First-principles data

At the MS-B86bl level, Ta3As5 [Cmcm] shows an E_form of -0.12 eV/atom.
At the N12-SX level, tungsten dinitride [P-6m2] (biaxially strained by +2.4% in the (10-10) plane, cell otherwise fixed) shows a calculated minimum vertical band gap of 1.868 eV.
According to DFT-PBEsol, Pb2ZnSe2Te [P-3m1] (remark: without LO-TO splitting) has a highest optical phonon frequency at Γ of 151 cm⁻¹.
At the SevenNet-l3i5+D3(BJ) (machine-learned potential) level, AgNa2LaI6 [R3] shows an atomic volume of 37.3 Å^3/atom.
At the DFT-HSE06 level, LiAu2ZnAl [P3m1] shows an E_form of -0.42 eV/atom.
According to DFT (LDA), RbCs2Bi [Fm-3m] has a GH of 4.23 GPa, an aggregate Young's modulus Y (VRH) of 11.49 GPa, a C11 of 14.06 GPa, a C12 of 13.04 GPa, a C44 of 11.78 GPa and an isotropic Poisson ratio (VRH) of 0.357.
At the PBEsol+DMFT level, alpha-titanium [P63/mmc] (-0.8% uniaxial strain parallel to [1-100]) shows a largest local d moment surviving at long times in the paramagnet of 0.121 Bohr magnetons, a max. d-shell μ_inst of 1.676 Bohr magnetons and a quasiparticle mass enhancement of 1.204.
At the mTASK level, CaGa3 [Pm-3m] shows a density of electronic states g(E) within roughly 0.2 eV on either side of the Fermi level of 0.317 states/eV per atom and a ⟨vF⟩ of 11.72 10⁵ m/s.
At the DFT-r2SCAN level, Ra2YAsO6 [Fm-3m] shows a θD from the mean sound velocity of 446.7 K.
At the r²SCAN+D4 level, AgCuF6 [R-3] ((11-20)-plane biaxial strain: -1.2%) shows a calculated band-gap energy of 1.03 eV.
At the DFT-r2SCAN level, Sr2IrH5 [I4mm] (remark: without LO-TO splitting) shows a highest optical phonon frequency at Γ of 1989 cm⁻¹.
At the optB88-vdW level, TiReS3Se [P3m1] shows an E_form of -0.85 eV/atom.
At the DFT-r2SCAN level, rock-salt MgSe [Fm-3m] (-3% uniaxial strain along [111]) shows an atomic volume of 20.1 Å^3/atom.
According to MACE-MPA-0+D3(BJ) (machine-learned potential), Li2InBS4 [I-4] has a wavenumber of the lowest-lying optical phonon at the Brillouin zone centre (negative if imaginary) of 99.83 cm⁻¹.
At the DFT-HSE06 level, KAgC2 [P4/mmm] shows a calculated minimum vertical band gap of 3.608 eV.
At the DFT-PBEsol level, Mg2AuAg [P4/mmm] shows an atomic volume of 17.4 Å^3/atom.